DFT results

C3H3BrN2O3 [P21/m, monoclinic] | DFT-LDA (remark: doubtful: it includes the strain energy of another functional's geometry) | E_f: -0.28 eV per atom
CaPdCl6 [R-3m] | PET-OMat-S+D3(BJ) (machine-learned potential) | E_f: -1.37 eV per atom
barium calcium cadmium arsenide BaCaCd4As4 [Cmmm, orthorhombic] | DFT (PBEsol) | E_f: -0.50 eV per atom
HgS6Se2Zn7 [P3m1, trigonal] | PBEsol+D3(BJ) | E_f: -0.75 eV per atom
Zr2Ti2Zn [Cmmm] | r2SCAN meta-GGA | E_f: -0.05 eV per atom
HfSe5Te3W3 [P3m1, trigonal] | DFT-LDA | E_f: -0.36 eV per atom
Al2Fe2Hf2PdRh [P-4m2, tetragonal] | HSE06 hybrid DFT (remark: doubtful: it includes the strain energy of another functional's geometry) | E_f: -0.56 eV per atom
Al6AsN2P3 [Cm, monoclinic] | DFT-LDA (remark: doubtful: it includes the strain energy of another functional's geometry) | E_f: -0.80 eV per atom